{"formula": "orthorhombic Al2CuIr", "sg": "Pmmm", "case": "Si on the Al site, under -3% of biaxial strain in the (100) plane, 25% Si", "xc": "GGA-PBE", "density of states N(E) averaged over approximately E_F ± 0.4 eV [states/eV per atom]": 0.358}